Calculated properties

Within HSE06 ΔSCF on r²SCAN geometries, an O atom (neighbours Ga at 1.97 Å (which has 5 O), In at 2.13 Å (6 O), In at 2.19 Å (6 O); 2.42 Å from the defect) at interstitial H (charge -1; as H on metal; nearest metals Ga at 1.6 Å, Ga at 2.0 Å, Ga at 2.8 Å, In at 3.2 Å and In at 3.2 Å) in amorphous In-Ga oxide (In:Ga = 1:1) (remark: not checked against measurements; a learned potential made the glass; usually not the lowest form at this charge; without the cell's charged background, about 0.2 eV higher per unit of positive charge) is found to have a ΔBE(O 1s) relative to the O mean in the defect-free film of -0.41 eV. Within HSE06-D3(BJ)//r²SCAN+rVV10, the reaction AsH3(g) → AsH2* + H* (dissociative adsorption) at the two atoms of one dimer (bare Si and bare Si) on clean (2×1)-reconstructed Si₀.₂₅Ge₀.₇₅(001) (surface cell area 2.51 nm²) (remark: not checked against measurements; one random arrangement of the alloy) is found to have an E_ads before reaction (negative = bound) of -1.17 eV and a reaction energy relative to the separated reactants of -2.52 eV. Within PW6B95-D3(BJ)//ωB97X-D3(BJ), the reactant complex of the gas-phase protolysis CuCl + (CH3)2NNH2 → Cu(CH3N(CH3)NH) + HCl (multiplicity: singlet) (remark: not checked against measurements) is found to have a ΔH(298 K) relative to separated reactants of -159.5 kJ mol⁻¹. cleavage of the Si–O bond in Si(CH₃)₃-OSiH₃, a molecular model of low-k organosilicate glass, by aqueous HF (3 extra explicit H2O, [etchant] = 1 M, associative pathway) was studied in DLPNO-CCSD(T)/CBS//B3LYP-D4 plus ωB97M-V/SMD solvation (remark: this method missed its lab check; the change with temperature is unreliable), where its per-bond log10 TST rate (rate in s⁻¹) for 1 M etchant at T = 80 °C equals -6.6. Within RPBE//rev-vdW-DF2, the reaction SiHI* → SiH* + I* on Mo(321) (remark: the saddle is mainly another motion than the bond's breaking) is found to have a forward activation barrier from the adsorbed reactant of 0.28 eV. the gas-phase reaction Hf(OMe)3(OtBu) → Hf(OMe)3 + OtBu was studied in CCSD(T)//PBE0-D3(BJ) (remark: not checked against measurements), where its ΔH_diss(298 K) of the bond equals 509.2 kJ mol⁻¹. The reaction O-Zr(C5H5)(NMe2)2* + H → O-Zr(C5H5)(NMe2)(NMeCH2)* + H2 (hydrogen abstraction by a radical; following O-H* + ZrCp(NMe2)3 → O-Zr(C5H5)(NMe2)2* + HNMe2; the grafted Zr is bonded to one O of the surface) on α-cristobalite SiO₂(101) surface with 4.9 single silanol groups/nm² (1.63 nm² surface cell) was studied in HSE06-D3(BJ)//r²SCAN+rVV10 (remark: not checked against measurements; no other adsorption site was searched), where its adsorption energy E_ads of the reactant (negative = exothermic) equals 0.06 eV. gaseous SiCl(NH2)2⁻ (singlet, anion of: diamidochlorosilicon) was studied in ωB97X-D3(BJ), where its r(Si-Cl) equals 2.374 angstrom, its center-to-ligand Si-N separation equals 1.786 angstrom, its ∠Cl–Si–N equals 97 degrees and its N–Si–N angle equals 97 degrees.